Calculated properties

tungsten aluminum oxide (WAlO4) (Cmmm) | SCAN (remark: doubtful: it includes the strain energy of another functional's geometry) | structural energy difference relative to the C2/m form 49.57 meV atom⁻¹
AlNbO4 (I41md) | HSE06 (remark: doubtful: it includes the strain energy of another functional's geometry) | structural energy difference relative to the C2/m form 77.21 meV atom⁻¹
gallia (R3m) | PET-OMAD-S (machine-learned potential) | structural energy difference relative to the C2/m form 69.94 meV atom⁻¹
S1 Se1 Si1 (Ima2) | SevenNet-0+D3(BJ) (machine-learned potential) | structural energy difference relative to the C2/m form 7.51 meV atom⁻¹